Calculated properties

| compound | space group | theory | result |
|---|---|---|---|
| Y2Co17C | C2/m, monoclinic | DFT (r2SCAN) | states at the Fermi level per eV per atom of its element (Y 4d) 0.43; states at the Fermi level per eV per atom of its element (Co 3d) 0.75; states at the Fermi level per eV per atom of its element (C 2p) 0.33 |
| NaPuF5 | P-1, triclinic | r²SCAN+U | formation energy -3.62 eV/atom |
| layered LiFeO2 | R-3m | r²SCAN+U | hole mass (in the ab plane) 1.9 m_e |
| La6PaO12 | R-3, rhombohedral | DFT (r2SCAN) | plasma frequency 0.67 eV; rms Fermi velocity 0.69 ×10⁵ m/s; resistivity times mean free path 80.6 ×10⁻¹⁶ Ω m²; lowest plasma frequency 0.37 eV; highest plasma frequency 0.78 eV; resistivity times mean free path along best axis 60.6 ×10⁻¹⁶ Ω m² |
| brownmillerite Sr2MnGaO5 | - | GW (G0W0@r²SCAN) | theoretical least direct gap 3.02 eV; theoretical band gap with spin-orbit coupling 2.78 eV; quasiparticle weight at valence top 0.72; quasiparticle weight at conduction bottom 0.70 |
| Zr4Nb3 | P21/m, monoclinic | DFT (r2SCAN) | nearest neighbours (Nb–Nb) 2.69 Å; nearest neighbours (Zr–Nb) 2.91 Å; nearest neighbours (Zr–Zr) 2.92 Å |
| Sr2Ni4InSn3 | P-4m2, tetragonal | DFT (r2SCAN) | reflectance (450 nm) 43 %; reflectance (550 nm) 51 %; reflectance (633 nm) 61 %; reflectance (650 nm) 63 % |
| CaMn2Si4O12 | P1, triclinic | r²SCAN+U | elastic constant (C24) 20.4 GPa; elastic constant (C25) 2.9 GPa; elastic constant (C26) 11.0 GPa; elastic constant (C34) 30.3 GPa; elastic constant (C35) 7.4 GPa; elastic constant (C36) 2.3 GPa |